Simulation summary

1. a-In–Ga–Zn–O with cation ratio In:Ga:Zn = 3:2:1, O atom (neighbours Ga at 2.01 Å (which has 5 O), In at 2.12 Å (5 O), In at 2.12 Å (5 O), Zn at 2.15 Å (5 O)), pristine, quenched model 1, 1 eV broadening, energies calibrated against the measured ZnO peak: r2SCAN with half a core hole (remark: such values missed their lab check; a learned potential made the glass) O K-edge XANES onset energy at σ = 0.25 Mb 531.79 eV, center of gravity of the O K-edge absorption from 528 to 548 eV 538.77 eV, 1st peak energy in O K-XANES (of 3 peaks) 533.6 eV, O K-edge absorption peak energy (2nd of 3 peaks) 537.5 eV, hν at O K-edge XAS peak 3 of 3 540.2 eV
2. hydroxylated β-Ga2O3(010) (5.8 terminal OH/nm², 5.8 bridging OH/nm²), O atom (in C5H7O2; bonded to C; accepting 2 H bonds from O) of reacted acetylacetone (enol) (split into C5H7O2 (on Ga) and H (on O)), at a coverage of 0.73/nm²: r2SCAN+rVV10 (remark: other products may be lower) oxygen–carbon bond length 1.27 Å, shortest H···acceptor distance among hydrogen bonds accepted from O 1.47 Å, height relative to the topmost heavy atom of the surface before adsorption 0.6 Å
3. fluorinated (-111) surface of monoclinic ZrO2 with 18.0 F atoms per nm², reaction Zr(hfac)3* + F* + Hhfac(g) → Zr(hfac)4* + HF(g) at a top Zr atom (originally bonded to 6 F; already out on the surface, 6.4 Å from its lattice site), restructured surface, 1.33 nm² supercell: ωB97M-V//r2SCAN+rVV10 (remark: not checked against measurements; crowded by its periodic images; the last uptake includes an O atom's return to its site; the surface has many rebuilt forms, and lower ones may exist; the surface is metastable, as it has a lower form) energy change on ligand uptake 0.39 eV
4. AlOs [Pm-3m, no. 221], vacancy-mediated migration of Re, Re substituting for Os together with an Os vacancy as the initial state, whose lowest-energy solute-vacancy complex places Re on an Al site: RPBE on r2SCAN geometries (remark: the same calculation in r2SCAN missed its lab check; an upper bound) Q at fixed vacancy concentration 2.64 eV
5. (0001) face of bare ruthenium, ordered monolayer of the thiol C6H5F9S (R-SH → RS* + ½ H2, R = 1H,1H,2H,2H-perfluorohexyl): BEEF-vdW on rev-vdW-DF2 geometries (remark: not checked against measurements; a small difference, which magnifies errors) grafting energy per additional molecule between grafting densities of 2.27 and 2.65 nm⁻² (negative = favourable) -2.9 eV, grafting energy per additional molecule between grafting densities of 2.65 and 3.17 nm⁻² (negative = favourable) -2.1 eV
6. am-SiO2 with a surface OH concentration of 4.1 per nm², N atom (in a molecule with no bond to the surface; bonded to 2 H and C; accepting an H bond from O, donating an H bond to O) of intact adsorbed MeNH2, at a coverage of 0.69/nm²: PBEsol ΔSCF on r2SCAN+rVV10 geometries (remark: its lab check passed, but had no case like this; one small patch, and a learned potential made the glass; the surface is metastable, as it has a lower form) N 1s core-level binding energy (CLBE, from the surface's pre-adsorption vacuum level, aligned to one measured peak) 405.45 eV
7. MgSiO3 (amorphous), reaction Si-O + H2 → Si-H + H-O of one molecule with one Si-O bond, at one 1.62 Å bond selected for low product energy, attacked Si coordinated by 4 O, leaving O by 1 Si and 2 Mg, its other bonds at 91° and 170° to the breaking bond: rev-vdW-DF2 on r2SCAN+rVV10 geometries (remark: not checked against measurements; a learned potential made the glass; other bonds change too; the search is unsure in glasses with a metal) encounter complex energy relative to the infinitely separated molecule and glass 0.56 eV
8. bare Ni(111), surface Ni atom (bonded to 9 Ni, and to Ti of the adsorbate; level with the adsorbate-free surface's top heavy atom; one of 2 alike) beside the adsorbed product of the step Ti(NMe2)4 → Ti(NMe2)3* + NMe2*, coverage 1.20 per nm²: r2SCAN ΔSCF on r2SCAN+rVV10 geometries (remark: its lab check passed, but had no case like this; the product may have lower forms; about the mean of a spin-split line) XPS chemical shift of Ni 2p3/2 from the substrate component -0.25 eV, initial-state component of the Ni 2p3/2 binding energy shift with respect to the substrate line -0.40 eV, final-state (screening) contribution to the Ni 2p3/2 binding energy shift from the substrate line 0.15 eV
9. gas-phase conversion of SiI(OCH3)3 to SiI2(OCH3)2 via protonolysis by HI with release of CH3OH: ωB97X-D3(BJ) reaction entropy ΔS_r (298 K, 1 bar) 14.8 J/(mol K), zero-point energy difference (products minus reactants) 10.3 kJ/mol
10. free sheet of graphene, one impact of a neutral 15 eV Ar atom, incident along the normal, aimed at a point 0.1 Å from the highest C atom, on a line that passes 0.10 Å from C at the top and 1.36 Å from C at the top, slab at 0 K, at the moment of the greatest force on the projectile: r²SCAN (remark: not checked against measurements; one trajectory, not a mean) P.E. w.r.t. the resting slab and a non-interacting projectile 8.46 eV
11. amorphous La2O3, reaction La-O + H2O → La-OH + H-O of one molecule with one La-O bond, at one 2.45 Å bond picked for a low transition state, with the attacked La bonded to 6 O, and the leaving O to 4 La at angles of 91°, 102° and 152° to the bond: r2SCAN+rVV10 (remark: a learned potential made the glass) theoretical supercell bandgap at the Γ point prior to insertion of the molecule 3.56 eV, theoretical Γ-point electronic gap of the cell in the initial state (molecule in place, not yet reacted) 3.58 eV
12. SiF3N(CH3)2 adsorbed on Si-terminated Mo5Si3(110): optB88-vdW//rev-vdW-DF2 (remark: the same calculation in rev-vdW-DF2 missed its lab check on binding energies) harmonic Gibbs free energy of adsorption at 10 Pa and 200 °C 0.65 eV, harmonic Gibbs free energy of adsorption at 10 Pa and 300 °C 0.89 eV, harmonic Gibbs free energy of adsorption at 10 Pa and 400 °C 1.14 eV
13. single aluminum adatom on rhodium (111) subjected to 3% in-plane biaxial compression: GGA-PBEsol shortest adatom–Rh bond length at the global-minimum site 2.41 Å, perpendicular height over the clean surface's highest atom, in the most favorable site 1.89 Å, atoms-in-molecules (AIM) charge at the lowest-energy site 1.22 e, magnitude of the adatom's Hirshfeld magnetic moment (spin only) at the lowest-energy site 0.00 μ_B, E(hcp) − E(fcc) -0.040 eV
14. zinc-blende ZnSe [F-43m, no. 216], Ti substitutional on Zn, N↑ − N↓ equivalent to 0 μB at q = +2 and 1 μB at q = +1: HSE (remark: from an extrapolated curve; such barriers missed their lab check, and real ones can be far lower) E_b,n (classical, CC diagram, q = +2 before capture) 1.85 eV
15. the reaction Al(N(CH3)2)(acac)* → Al(acac)* + N(CH3)2* on Al/Cu-terminated θ-CuAl2(101), acac: acetylacetonate: harmonic transition-state theory on r2SCAN+rVV10//rev-vdW-DF2 (remark: the same calculation in rev-vdW-DF2 missed its lab check on barriers) 200 °C forward rate constant, log10(k/s⁻¹) 5.5, 300 °C forward rate constant, log10(k/s⁻¹) 7.2, 400 °C forward rate constant, log10(k/s⁻¹) 8.4, log10 of the reverse reaction rate per site in s⁻¹ at unit coverages and 300 °C 10.6
16. low-density non-crystalline InGaZnO4 (mass density 5.53 g/cm³), O atom (neighbours In at 2.09 Å (which has 5 O), In at 2.14 Å (4 O), In at 2.21 Å (5 O), In at 2.21 Å (6 O)), pristine, quenched model 7, 1 eV broadening, energies calibrated against the measured ZnO peak: r2SCAN with a full core hole (remark: not checked against measurements; a learned potential made the glass) maximum cross-section σ_max of the 1st of 3 O K-edge absorption peaks 1.02 Mb, O K-edge XAS peak cross-section (peak 2 of 3) 0.76 Mb, σ_peak (O K-edge XAS, peak 3 of 3) 0.61 Mb
17. gas-phase dissociative electron attachment e⁻ + Cu(thd)2 → Cu(thd) + thd⁻, thd: 2,2,6,6-tetramethyl-3,5-heptanedionato: B2GP-PLYP-D3(BJ)//ωB97X-D3(BJ) (remark: not checked against measurements) reaction threshold energy from thermochemistry at 0 K -0.05 eV
18. amorphous HfO2 surface model (OH coverage = 6.7 nm⁻²), band of the O-H stretch of weakly hydrogen-bonded OH bonded to two Hf (the lower in wavenumber of 2 such; one mode per cell) at the reacting site before the step O-H* + O-HfCl3* → (O)2HfCl2* + HCl (earlier: HfCl4 binds at O-H and loses Cl as HCl), 1.2 nm² surface cell: GGA-PBEsol (remark: one small patch, and a learned potential made the glass) ⟨d⟩ of the stretching bonds 0.984 Å
19. a-In–Ga–Zn–O with cation ratio In:Ga:Zn = 1:2:1, H atom (neighbours Ga at 1.65 Å (which has 4 O), Zn at 1.79 Å (4 O); nearest O at 2.35 and 2.36 Å) at an O vacancy with one H 3.3 Å away (charge -1; as H on metal; the missing O was bonded to 2 Ga and 1 Zn; the metals nearest to the vacant site are In at 1.5 Å, Ga at 1.8 Å, Zn at 2.1 Å, In at 3.2 Å and Ga at 3.3 Å): HSE06 on r2SCAN geometries (remark: such values missed their lab check, which had only other elements; a learned potential made the glass; metals trap two of the electrons, and in HSE06 such forms are almost never as stable as charge +1) C_Q(²H) 0.069 MHz, η (EFG) 0.21
20. SiC [P63mc, no. 186], primary C recoil, 4H structure, 0 K, supercell of 192 atoms, struck atom 4-fold coordinated by Si on one of the symmetry-distinct sites, initial velocity ≈3° from [000-1] and 3° from the line to a bonded atom, aimed 0.1 Å wide of the Si atom 1.9 Å down the path: r2SCAN molecular dynamics (remark: not checked against measurements) stored energy of the relaxed damage for a recoil energy of 106 eV 21.48 eV
21. hydroxylated monoclinic ZrO2(001), with 7.5 bridging OH per nm², band of the bend of OH bonded to two Zr (the highest in wavenumber of 3 such; 3 modes per cell) at the reacting site before the step O-H* + MoO2Cl2 → O-MoO2Cl* + HCl, 1.1 nm² cell: rev-vdW-DF2 (remark: such values missed their lab check in r2SCAN+rVV10) ω_harm (intensity-weighted mean) 1014 cm-1
22. gaseous TMCTS, name: 2,4,6,8-tetramethylcyclotetrasiloxane: G0W0@ωB97X-D3(BJ)//ωB97X-D3(BJ) binding energy of occupied level 7, counted from the highest, with levels of like energy grouped 12.7 eV, binding energy of occupied level 8, counted from the highest, with levels of like energy grouped 12.9 eV, binding energy of occupied level 9, counted from the highest, with levels of like energy grouped 13.4 eV, binding energy of occupied level 10, counted from the highest, with levels of like energy grouped 13.7 eV, binding energy of occupied level 11, counted from the highest, with levels of like energy grouped 13.7 eV, binding energy of occupied level 12, counted from the highest, with levels of like energy grouped 14.1 eV
23. stibnite Sb2S3 [Pnma, no. 62], As in an interstitial position: DD-RSH-CAM (remark: a lower state may be missing; this method missed its lab check) transition level (3+/1+) above E_v 0.87 eV, transition level (3+/1+) below E_c 0.94 eV, transition level (1+/1-) above E_v 1.18 eV, transition level (1+/1-) below E_c 0.63 eV, transition level (1-/3-) above E_v 1.44 eV, transition level (1-/3-) below E_c 0.37 eV
24. planar-constrained hexagonal h-AlN with 16.7% of the cations replaced by Mg and 16.7% by Hf, ε_xx = ε_yy = +2% referred to the wurtzite phase's (0001) plane, one SQS realization, Al32Mg8Hf8N48: HSE06 on r2SCAN+rVV10 geometries (remark: not checked against measurements) total energy difference with respect to the wurtzite-phase film 139.1 meV per formula unit